Relaxed structures from a DFT study of these cases, among others:
- a bilayer of SnSSe (S-Sn-Se from the bottom) on SnSe2 in AbC AcB stacking; sites lettered from the bottom, anions in capitals, strained to a common lattice
- a bilayer of SnSSe (S-Sn-Se from the bottom) on SnSe2 in AbC BaC stacking; sites lettered from the bottom, anions in capitals, strained to a common lattice
- a bilayer of SnSSe (S-Sn-Se from the bottom) on SnSe2 midway between AbC AcB and AbC BaC stacking; sites lettered from the bottom, anions in capitals, strained to a common lattice
- a bilayer of SnSSe (S-Sn-Se from the bottom) on SnSe2 in AbC CbA stacking; sites lettered from the bottom, anions in capitals, strained to a common lattice
- a bilayer of SnSSe (S-Sn-Se from the bottom) on SnSe2 sliding from AbC AcB to AbC BaC stacking; sites lettered from the bottom, anions in capitals, strained to a common lattice
- a bilayer of SnSSe (S-Sn-Se from the bottom) on SnSe2 with its upper layer shifted 1/6 of the cell's long diagonal from AbC CbA stacking; sites lettered from the bottom, anions in capitals, strained to a common lattice
- a bilayer of SnSSe (S-Sn-Se from the bottom) on SnSe2 with its upper layer shifted 5/12 of the cell's long diagonal from AbC CbA stacking; sites lettered from the bottom, anions in capitals, strained to a common lattice
- a bilayer of SnSSe (S-Sn-Se from the bottom) on SnSe2 with its upper layer shifted 7/12 of the cell's long diagonal from AbC CbA stacking; sites lettered from the bottom, anions in capitals, strained to a common lattice

They can include metastable forms, forms that only their symmetry keeps from distorting, and reference structures, such as a clean host or a free molecule. Many lattices were held, and may come from another functional.

A free-standing sheet (1 S, 1 Se and 1 Sn atoms), relaxed in r2SCAN+rVV10:
3
Lattice="3.2687 -1.8872 0 3.2687 1.8872 0 0 0 18" pbc="T T F"
S 0 0 7.49
Sn 2.179 0 8.924
Se 4.358 0 10.51

A free-standing sheet (1 S, 3 Se and 2 Sn atoms), relaxed in r2SCAN+rVV10:
6
Lattice="3.2687 -1.8872 0 3.2687 1.8872 0 0 0 24" pbc="T T F"
Se 0 0 6.974
Sn 2.179 0 8.568
Se 4.358 0 10.162
S 4.358 0 14.004
Sn 2.179 0 15.438
Se 0 0 17.025

A free-standing sheet (1 S, 3 Se and 2 Sn atoms), relaxed in r2SCAN+rVV10 with the layers' lateral shift held:
6
Lattice="3.2687 -1.8872 0 3.2687 1.8872 0 0 0 24" pbc="T T F"
Se 0.008 0 7.132
Sn 2.183 0 8.726
Se 4.346 0 10.321
S 5.457 0 13.845
Sn 3.265 0 15.28
Se 1.084 0 16.867

A free-standing sheet (1 S, 3 Se and 2 Sn atoms), relaxed in r2SCAN+rVV10:
6
Lattice="3.2687 -1.8872 0 3.2687 1.8872 0 0 0 24" pbc="T T F"
Se 0 0 7.356
Sn 2.179 0 8.95
Se 4.358 0 10.544
S 0 0 13.621
Sn 4.358 0 15.057
Se 2.179 0 16.643

A free-standing sheet (1 S, 3 Se and 2 Sn atoms), relaxed in r2SCAN+rVV10 with the layers' lateral shift held:
6
Lattice="3.2687 -1.8872 0 3.2687 1.8872 0 0 0 24" pbc="T T F"
Se 6.531 0 7.319
Sn 2.176 0 8.913
Se 4.368 0 10.507
S 0.544 0 13.658
Sn 4.904 0 15.094
Se 2.724 0 16.68

A free-standing sheet (1 S, 3 Se and 2 Sn atoms), relaxed in r2SCAN+rVV10 with the layers' lateral shift held:
6
Lattice="3.2687 -1.8872 0 3.2687 1.8872 0 0 0 24" pbc="T T F"
Se 6.533 0 7.294
Sn 2.177 0 8.887
Se 4.364 0 10.481
S 1.095 0 13.683
Sn 5.446 0 15.119
Se 3.265 0 16.706

A free-standing sheet (1 S, 3 Se and 2 Sn atoms), relaxed in r2SCAN+rVV10 with the layers' lateral shift held:
6
Lattice="3.2687 -1.8872 0 3.2687 1.8872 0 0 0 24" pbc="T T F"
Se 0 0 7.328
Sn 2.18 0 8.921
Se 4.358 0 10.515
S 1.644 0 13.649
Sn 5.989 0 15.085
Se 3.807 0 16.673

A free-standing sheet (1 S, 3 Se and 2 Sn atoms), relaxed in r2SCAN+rVV10:
6
Lattice="3.2687 -1.8872 0 3.2687 1.8872 0 0 0 24" pbc="T T F"
Se 0 0 7.373
Sn 2.179 0 8.965
Se 4.358 0 10.559
S 2.179 0 13.605
Sn 0 0 15.042
Se 4.358 0 16.629

A free-standing sheet (1 S, 3 Se and 2 Sn atoms), relaxed in r2SCAN+rVV10 with the layers' lateral shift held:
6
Lattice="3.2687 -1.8872 0 3.2687 1.8872 0 0 0 24" pbc="T T F"
Se 6.532 0 7.132
Sn 2.176 0 8.725
Se 4.368 0 10.32
S 3.257 0 13.845
Sn 1.093 0 15.281
Se 5.455 0 16.868

A free-standing sheet (1 S, 1 Se and 1 Sn atoms), relaxed in rev-vdW-DF2:
3
Lattice="3.288 -1.8983 0 3.288 1.8983 0 0 0 18" pbc="T T F"
S 0 0 7.468
Sn 2.192 0 8.922
Se 4.384 0 10.532

A free-standing sheet (1 S, 3 Se and 2 Sn atoms), relaxed in rev-vdW-DF2:
6
Lattice="3.288 -1.8983 0 3.288 1.8983 0 0 0 24" pbc="T T F"
Se 0 0 6.971
Sn 2.192 0 8.589
Se 4.384 0 10.209
S 4.384 0 13.962
Sn 2.192 0 15.418
Se 0 0 17.029

A free-standing sheet (1 S, 3 Se and 2 Sn atoms), relaxed in rev-vdW-DF2 with the layers' lateral shift held:
6
Lattice="3.288 -1.8983 0 3.288 1.8983 0 0 0 24" pbc="T T F"
Se 0.012 0 7.143
Sn 2.198 0 8.761
Se 4.366 0 10.382
S 5.492 0 13.789
Sn 3.283 0 15.246
Se 1.088 0 16.857

A free-standing sheet (1 S, 3 Se and 2 Sn atoms), relaxed in rev-vdW-DF2:
6
Lattice="3.288 -1.8983 0 3.288 1.8983 0 0 0 24" pbc="T T F"
Se 0 0 7.388
Sn 2.192 0 9.006
Se 4.384 0 10.625
S 0 0 13.541
Sn 4.384 0 15.004
Se 2.192 0 16.613

A free-standing sheet (1 S, 3 Se and 2 Sn atoms), relaxed in rev-vdW-DF2 with the layers' lateral shift held:
6
Lattice="3.288 -1.8983 0 3.288 1.8983 0 0 0 24" pbc="T T F"
Se 6.565 0 7.353
Sn 2.187 0 8.971
Se 4.4 0 10.591
S 0.547 0 13.577
Sn 4.933 0 15.038
Se 2.74 0 16.647

A free-standing sheet (1 S, 3 Se and 2 Sn atoms), relaxed in rev-vdW-DF2 with the layers' lateral shift held:
6
Lattice="3.288 -1.8983 0 3.288 1.8983 0 0 0 24" pbc="T T F"
Se 6.568 0 7.325
Sn 2.19 0 8.942
Se 4.394 0 10.563
S 1.105 0 13.605
Sn 5.478 0 15.066
Se 3.281 0 16.677

A free-standing sheet (1 S, 3 Se and 2 Sn atoms), relaxed in rev-vdW-DF2 with the layers' lateral shift held:
6
Lattice="3.288 -1.8983 0 3.288 1.8983 0 0 0 24" pbc="T T F"
Se 0 0 7.373
Sn 2.193 0 8.99
Se 4.383 0 10.61
S 1.66 0 13.557
Sn 6.023 0 15.018
Se 3.825 0 16.63

A free-standing sheet (1 S, 3 Se and 2 Sn atoms), relaxed in rev-vdW-DF2:
6
Lattice="3.288 -1.8983 0 3.288 1.8983 0 0 0 24" pbc="T T F"
Se 0 0 7.423
Sn 2.192 0 9.039
Se 4.384 0 10.661
S 2.192 0 13.506
Sn 0 0 14.968
Se 4.384 0 16.58

A free-standing sheet (1 S, 3 Se and 2 Sn atoms), relaxed in rev-vdW-DF2 with the layers' lateral shift held:
6
Lattice="3.288 -1.8983 0 3.288 1.8983 0 0 0 24" pbc="T T F"
Se 6.568 0 7.144
Sn 2.187 0 8.762
Se 4.397 0 10.382
S 3.271 0 13.788
Sn 1.101 0 15.246
Se 5.491 0 16.857

A free-standing sheet (2 Se and 1 Sn atoms), relaxed in optB86b-vdW:
3
Lattice="3.2817 -1.8947 0 3.2817 1.8947 0 0 0 18" pbc="T T F"
Se 0 0 7.382
Sn 2.188 0 9
Se 4.376 0 10.618

A free-standing sheet (1 S, 1 Se and 1 Sn atoms), relaxed in optB86b-vdW:
3
Lattice="3.2817 -1.8947 0 3.2817 1.8947 0 0 0 18" pbc="T T F"
S 0 0 7.467
Sn 2.188 0 8.922
Se 4.376 0 10.533

A free-standing sheet (1 S, 3 Se and 2 Sn atoms), relaxed in optB86b-vdW:
6
Lattice="3.2817 -1.8947 0 3.2817 1.8947 0 0 0 24" pbc="T T F"
Se 0 0 6.976
Sn 2.188 0 8.594
Se 4.376 0 10.215
S 4.376 0 13.956
Sn 2.188 0 15.412
Se 0 0 17.024

A free-standing sheet (1 S, 3 Se and 2 Sn atoms), relaxed in optB86b-vdW with the layers' lateral shift held:
6
Lattice="3.2817 -1.8947 0 3.2817 1.8947 0 0 0 24" pbc="T T F"
Se 0.012 0 7.141
Sn 2.193 0 8.76
Se 4.358 0 10.381
S 5.482 0 13.789
Sn 3.277 0 15.247
Se 1.086 0 16.859

A free-standing sheet (1 S, 3 Se and 2 Sn atoms), relaxed in optB86b-vdW:
6
Lattice="3.2817 -1.8947 0 3.2817 1.8947 0 0 0 24" pbc="T T F"
Se 0 0 7.383
Sn 2.188 0 9.002
Se 4.376 0 10.621
S 0 0 13.545
Sn 4.376 0 15.008
Se 2.188 0 16.618

A free-standing sheet (1 S, 3 Se and 2 Sn atoms), relaxed in optB86b-vdW with the layers' lateral shift held:
6
Lattice="3.2817 -1.8947 0 3.2817 1.8947 0 0 0 24" pbc="T T F"
Se 6.553 0 7.344
Sn 2.183 0 8.963
Se 4.39 0 10.584
S 0.546 0 13.585
Sn 4.923 0 15.046
Se 2.735 0 16.656

A free-standing sheet (1 S, 3 Se and 2 Sn atoms), relaxed in optB86b-vdW with the layers' lateral shift held:
6
Lattice="3.2817 -1.8947 0 3.2817 1.8947 0 0 0 24" pbc="T T F"
Se 6.556 0 7.317
Sn 2.185 0 8.935
Se 4.385 0 10.556
S 1.102 0 13.612
Sn 5.468 0 15.073
Se 3.275 0 16.684

A free-standing sheet (1 S, 3 Se and 2 Sn atoms), relaxed in optB86b-vdW with the layers' lateral shift held:
6
Lattice="3.2817 -1.8947 0 3.2817 1.8947 0 0 0 24" pbc="T T F"
Se 0 0 7.365
Sn 2.189 0 8.983
Se 4.375 0 10.603
S 1.656 0 13.564
Sn 6.012 0 15.025
Se 3.818 0 16.637

A free-standing sheet (1 S, 3 Se and 2 Sn atoms), relaxed in optB86b-vdW:
6
Lattice="3.2817 -1.8947 0 3.2817 1.8947 0 0 0 24" pbc="T T F"
Se 0 0 7.413
Sn 2.188 0 9.03
Se 4.376 0 10.651
S 2.188 0 13.516
Sn 0 0 14.978
Se 4.376 0 16.59

A free-standing sheet (1 S, 3 Se and 2 Sn atoms), relaxed in optB86b-vdW with the layers' lateral shift held:
6
Lattice="3.2817 -1.8947 0 3.2817 1.8947 0 0 0 24" pbc="T T F"
Se 6.555 0 7.142
Sn 2.183 0 8.76
Se 4.388 0 10.381
S 3.265 0 13.789
Sn 1.099 0 15.247
Se 5.481 0 16.859

A free-standing sheet (2 Se and 1 Sn atoms), relaxed in LDA:
3
Lattice="3.2324 -1.8662 0 3.2324 1.8662 0 0 0 18" pbc="T T F"
Se 0 0 7.404
Sn 2.155 0 9
Se 4.31 0 10.596

A free-standing sheet (1 S, 1 Se and 1 Sn atoms), relaxed in LDA:
3
Lattice="3.2324 -1.8662 0 3.2324 1.8662 0 0 0 18" pbc="T T F"
S 0 0 7.487
Sn 2.155 0 8.924
Se 4.31 0 10.513

A free-standing sheet (1 S, 3 Se and 2 Sn atoms), relaxed in LDA:
6
Lattice="3.2324 -1.8662 0 3.2324 1.8662 0 0 0 24" pbc="T T F"
Se 0 0 7.039
Sn 2.155 0 8.636
Se 4.31 0 10.235
S 4.31 0 13.931
Sn 2.155 0 15.37
Se 0 0 16.96

A free-standing sheet (1 S, 3 Se and 2 Sn atoms), relaxed in LDA with the layers' lateral shift held:
6
Lattice="3.2324 -1.8662 0 3.2324 1.8662 0 0 0 24" pbc="T T F"
Se 0.011 0 7.227
Sn 2.16 0 8.823
Se 4.294 0 10.423
S 5.398 0 13.742
Sn 3.228 0 15.184
Se 1.071 0 16.773

A free-standing sheet (1 S, 3 Se and 2 Sn atoms), relaxed in LDA:
6
Lattice="3.2324 -1.8662 0 3.2324 1.8662 0 0 0 24" pbc="T T F"
Se 0 0 7.508
Sn 2.155 0 9.105
Se 4.31 0 10.705
S 0 0 13.455
Sn 4.31 0 14.906
Se 2.155 0 16.493

A free-standing sheet (1 S, 3 Se and 2 Sn atoms), relaxed in LDA with the layers' lateral shift held:
6
Lattice="3.2324 -1.8662 0 3.2324 1.8662 0 0 0 24" pbc="T T F"
Se 6.453 0 7.469
Sn 2.15 0 9.065
Se 4.326 0 10.667
S 0.539 0 13.495
Sn 4.85 0 14.944
Se 2.692 0 16.532

A free-standing sheet (1 S, 3 Se and 2 Sn atoms), relaxed in LDA with the layers' lateral shift held:
6
Lattice="3.2324 -1.8662 0 3.2324 1.8662 0 0 0 24" pbc="T T F"
Se 6.456 0 7.441
Sn 2.152 0 9.037
Se 4.322 0 10.639
S 1.088 0 13.524
Sn 5.385 0 14.971
Se 3.224 0 16.56

A free-standing sheet (1 S, 3 Se and 2 Sn atoms), relaxed in LDA with the layers' lateral shift held:
6
Lattice="3.2324 -1.8662 0 3.2324 1.8662 0 0 0 24" pbc="T T F"
Se 6.463 0 7.499
Sn 2.156 0 9.093
Se 4.31 0 10.696
S 1.635 0 13.465
Sn 5.921 0 14.914
Se 3.758 0 16.505

A free-standing sheet (1 S, 3 Se and 2 Sn atoms), relaxed in LDA:
6
Lattice="3.2324 -1.8662 0 3.2324 1.8662 0 0 0 24" pbc="T T F"
Se 0 0 7.554
Sn 2.155 0 9.148
Se 4.31 0 10.753
S 2.155 0 13.409
Sn 0 0 14.859
Se 4.31 0 16.449

A free-standing sheet (1 S, 3 Se and 2 Sn atoms), relaxed in LDA with the layers' lateral shift held:
6
Lattice="3.2324 -1.8662 0 3.2324 1.8662 0 0 0 24" pbc="T T F"
Se 6.459 0 7.226
Sn 2.151 0 8.823
Se 4.32 0 10.422
S 3.218 0 13.742
Sn 1.082 0 15.184
Se 5.397 0 16.774

A free-standing sheet (1 S, 3 Se and 2 Sn atoms), relaxed in r2SCAN+rVV10 with the layers' lateral shift held:
6
Lattice="3.2687 -1.8872 0 3.2687 1.8872 0 0 0 24" pbc="T T F"
Se 3.266 1.879 7.22
Sn 2.178 -0.004 8.814
Se 4.362 0.012 10.408
S 1.093 0.461 13.757
Sn 5.447 0.476 15.193
Se 3.266 0.479 16.78
